First-principles data

Formula & Symmetry & System & Theory & Remark & Result \\
\hline
HNiOF & R3m & spins parallel & HSE & - & maximum atom-resolved spin moment 1.737 Bohr magnetons \\
tetragonal ScAgCu$_{2}$F$_{8}$ & I$\bar{4}$ & - & DFT-LDA & - & maximum atom-resolved spin moment 0.000 Bohr magnetons \\
CaVI4 & P2/m & - & DFT-LDA & - & maximum atom-resolved spin moment 2.503 Bohr magnetons \\
triclinic SrCu$_{2}$BiF$_{8}$ & P$\bar{1}$ & on the lattice of SrAg2BiF8 & r²SCAN & - & maximum atom-resolved spin moment 0.435 Bohr magnetons \\
Cd2CuC10N4O8H14Cl4 & P-1 & - & r²SCAN+rVV10 & - & maximum atom-resolved spin moment 0.691 Bohr magnetons \\
orthorhombic HfTa$_{2}$VO$_{8}$ & C222 & at 9 GPa & HSE & - & maximum atom-resolved spin moment 2.465 Bohr magnetons \\
trirutile Ta$_{2}$VO$_{6}$ & - & - & DFT-LDA & not the ground state & maximum atom-resolved spin moment 2.306 Bohr magnetons \\
orthorhombic HfTi$_{2}$VO$_{8}$ & C222 & +0.8% biaxial strain in the (100) plane & SCAN & - & maximum atom-resolved spin moment 0.944 Bohr magnetons \\
trigonal BaRuSbO$_{6}$ & P312 & - & MS2 & - & maximum atom-resolved spin moment 1.969 Bohr magnetons \\
rhombohedral NaHoO$_{2}$ & R$\bar{3}$m & - & HSE & - & maximum atom-resolved spin moment 3.956 Bohr magnetons \\
monoclinic Ag$_{4}$Fe$_{2}$Sn$_{2}$Se$_{7}$S & Pm & at 4 GPa & OFR2 & - & maximum atom-resolved spin moment 3.159 Bohr magnetons \\
FeTeCl7 & P1 & at 4 GPa & DFT-LDA & - & maximum atom-resolved spin moment 3.561 Bohr magnetons \\
ZrCr2MnO8 & Cm & on the lattice of TiCr2MnO8 & HSE03 & - & maximum atom-resolved spin moment 2.548 Bohr magnetons \\
monoclinic Co$_{2}$Pt & C2/m & spins 90° spiral & GGA-PBEsol & - & maximum atom-resolved spin moment 1.363 Bohr magnetons; total energy relative to the calculation initialised with parallel magnetic moments 214.0 meV per Co atom; density of states within about 0.4 eV of the Fermi energy 1.828 states/eV per atom \\
rhombohedral Eu$_{3}$SnZnTe$_{5}$ & R3m & at 0.5 GPa & HSE & - & maximum atom-resolved spin moment 6.966 Bohr magnetons \\
monoclinic Ni$_{2}$Pd$_{8}$Ga & C2/m & spins ferromagnetic & DFT-LDA & doubtful: the smearing may have much effect on the result & maximum atom-resolved spin moment 0.676 Bohr magnetons \\